Calculated properties

r²SCAN+rVV10 predicts that the band of the symmetric Ru-C stretch of CH2 bonded to C and two Ru (one mode per cell) at the reacting site after the step Et* → CH2=CH2* + H* (earlier: Et is adsorbed alone) on uncovered (0001) face of ruthenium (supercell cross-section 1.0 nm²) (remark: not checked against measurements; the product may have lower forms) has an IR intensity per cell from the dynamic dipole normal to the surface of 0.3 km/mol.
r²SCAN+rVV10 gives the band of the Hf-O stretch of OH bonded to two Hf (mixed with the bend of OH bonded to two Hf; antisymmetric Hf-O stretch of O bonded to four Hf; the lower in wavenumber of 2 such; one mode per cell) at the reacting site before the step O-H* + O-Hf(OH)3* → (O)2Hf(OH)2* + H2O (earlier: HfCl4 binds at O-H and loses Cl as HCl, then H2O replaces the grafted group's Cl with OH, releasing HCl (three times)) on hydroxylated (-111) surface of monoclinic HfO$_{2}$ with 2.3 terminal OH/nm² and 2.3 bridging OH/nm² (supercell cross-section 1.3 nm²) (remark: not checked against measurements; less sure, as it couples to atoms that were held) an IR intensity per cell from the dynamic dipole normal to the surface of 2.0 km/mol.
PBEsol gives the band of the C-C stretch of CH3 bonded to C (mixed with the rock of CH3 bonded to C; the higher in wavenumber of 2 such; one mode per cell) at the reacting site after the step N-H* + Hf(NEtMe)4 → N-Hf(NEtMe)3* + HNEtMe on Si(100)-(2×1), with one NH2 and one H on each dimer, and every NH2 on the same side of the row (1.2 nm² cell) (remark: not checked against measurements; the product may have lower forms; rough, from few k-points) an I$_{IR}$ per cell (in-plane, x + y) of 0.5 km/mol.
r²SCAN+rVV10 predicts that the band of the in-plane vibration of H bonded to three Rh (the higher in wavenumber of 2 such; one mode per cell) at the reacting site before the step OMe* + H* → MeOH (earlier: MeOH dissociates at a bond to H) on uncovered (111) face of rhodium (supercell cross-section 1.0 nm²) (remark: not checked against measurements) has an IR intensity per cell from the dynamic dipole normal to the surface of 0.1 km/mol.
PBEsol gives the band of the bend of OH bonded to Si (mixed with the bend of OH bonded to Mo; Mo-O stretch of O bonded to Mo; the higher in wavenumber of 2 such; one mode per cell) at the reacting site after the step O-MoOCl3* + H2O → O-MoOCl2(OH)* + HCl (earlier: MoOCl4 binds at O-H and loses Cl as HCl) on OH-terminated α-cristobalite SiO$_{2}$(101) with 4.9 single Si-OH groups per nm² (supercell cross-section 1.6 nm²) (remark: not checked against measurements; the product may have lower forms) an IR intensity per cell from the dynamic dipole normal to the surface of 200 km/mol.
PBEsol gives the band of the bend of NH bonded to two Si (mixed with the wag of NH2 bonded to Si; torsion of NH2 bonded to Si; the lower in wavenumber of 2 such; one mode per cell) at the reacting site after the step Mo(CO)6 → Mo(CO)5* + CO on (0001) surface of β-Si$_{3}$N$_{4}$ bearing 6.0 NH$_{2}$ and 6.0 NH per square nanometer (supercell cross-section 1.5 nm²) (remark: not checked against measurements; the product may have lower forms; less sure, as it couples to atoms that were held) an IR intensity per cell from the dynamic dipole normal to the surface of 2.4 km/mol.
PBEsol gives the band of the Zr-O stretch of OH bonded to Zr (one mode per cell) at the reacting site after the step O-HfCl3* + H2O → O-HfCl2(OH)* + HCl (earlier: HfCl4 binds at O-H and loses Cl as HCl) on hydroxylated monoclinic ZrO$_{2}$(-111) (bridging OH density 4.5 nm⁻²) (supercell cross-section 1.3 nm²) (remark: not checked against measurements; the product may have lower forms; less sure, as it couples to atoms that were held) an IR intensity per cell from the dynamic dipole normal to the surface of 26 km/mol.
PBEsol predicts that the band of the antisymmetric deformation of CH3 bonded to C (2 modes per cell) at the reacting site after the step EtSH → SEt* + H* (EtSH dissociates at a bond to H) on uncovered (0001) face of cobalt (supercell cross-section 0.8 nm²) (remark: not checked against measurements; the product may have lower forms) has an IR intensity per cell from the dynamic dipole normal to the surface of 3.8 km/mol.
r²SCAN+rVV10 predicts that the band of the bend of CH bonded to two C and two Mo (mixed with the bend of CH bonded to two C and Mo; skeletal bend at CH bonded to two C and two Mo; the highest in wavenumber of 3 such; one mode per cell) at the reacting site after the step aniline → NHPh* + H* (aniline dissociates at a bond to H) on uncovered (110) face of molybdenum (supercell cross-section 1.1 nm²) (remark: not checked against measurements; the product may have lower forms) has an IR intensity per cell from the dynamic dipole normal to the surface of 1.3 km/mol.
r²SCAN+rVV10 gives the band of the skeletal bend at C bonded to Mo and O (mixed with the skeletal bend at Mo bonded to five C and four Cu; the highest in wavenumber of 3 such; 3 modes per cell) at the reacting site after the step Mo(CO)6 → Mo(CO)5* + CO* on uncovered (111) face of copper (supercell cross-section 0.9 nm²) (remark: not checked against measurements; the product may have lower forms) an IR intensity per cell from the dynamic dipole normal to the surface of 59 km/mol.
PBEsol predicts that the band of the bend of CH bonded to two C and Pt (mixed with the C-C stretch of CH bonded to two C and Pt; the highest in wavenumber of 4 such; one mode per cell) at the reacting site after the step Pt(MeCp)Me3 → Pt(MeCp)Me2* + Me* on bare Ir(111) (1.0 nm² cell) (remark: not checked against measurements; other bonds also changed, which the equation doesn't show; the product may have lower forms) has an IR intensity per cell from the dynamic dipole normal to the surface of 0.0 km/mol.
rev-vdW-DF2 gives the band of the Ge-H stretch of GeH bonded to three Ge (5 modes per cell) at the reacting site before the step Ge-H* + MoO2Cl2 → Ge-MoO2Cl* + HCl on H–Ge(111) (one Ge–H bond per surface Ge) (supercell cross-section 1.2 nm²) (remark: not checked against measurements) an IR intensity per cell from the dynamic dipole normal to the surface of 120 km/mol.
PBEsol predicts that the band of the antisymmetric Al-O stretch of O bonded to three Al and Hf (mixed with the Al-O stretch of O bonded to three Al and Hf; Hf-O stretch of O bonded to three Al and Hf; the lower in wavenumber of 2 such; one mode per cell) at the reacting site before the step HfCl3* → HfCl2* + Cl* (earlier: HfCl4 dissociates at its bond to Cl) on (0001)-oriented α-Al$_{2}$O$_{3}$ with a bare surface (supercell cross-section 1.4 nm²) (remark: not checked against measurements; other bonds also changed, which the equation doesn't show) has an IR intensity per cell from the dynamic dipole normal to the surface of 81 km/mol.
r²SCAN+rVV10 gives the band of the bend of OH bonded to Hf and two La (the 2nd highest in wavenumber of 3 such; one mode per cell) at the reacting site before the step O-H* + O-HfCl3* → (O)2HfCl2* + HCl (earlier: HfCl4 binds at O-H and loses Cl as HCl) on hydroxylated hexagonal La$_{2}$O$_{3}$(0001) surface with 10.0 OH/nm² (supercell cross-section 1.2 nm²) (remark: not checked against measurements; one of several forms of this termination) an IR intensity per cell from the dynamic dipole normal to the surface of 15 km/mol.
PBEsol gives the band of the bend of OH bonded to Ga and In (the higher in wavenumber of 2 such; one mode per cell) at the reacting site after the step O-ZrCl3* + H2O → O-ZrCl2(OH)* + HCl (earlier: ZrCl4 binds at O-H and loses Cl as HCl) on amorphous InGaZnO4 with 6.9 OH per nm² (1.2 nm² cell) (remark: not checked against measurements; one small patch, and a learned potential made the glass; other bonds also changed, which the equation doesn't show; the product may have lower forms; rough, from few k-points) an I$_{IR}$ per cell (in-plane, x + y) of 93 km/mol.
r²SCAN+rVV10 gives the band of the symmetric Mo-O stretch of O bonded to Mo and W (one mode per cell) at the reacting site after the step MoO2Cl2 → MoO2Cl* + Cl* on m-WO$_{3}$(001) surface without adsorbates (supercell cross-section 1.1 nm²) (remark: not checked against measurements; the product may have lower forms) an IR intensity per cell from the dynamic dipole normal to the surface of 170 km/mol.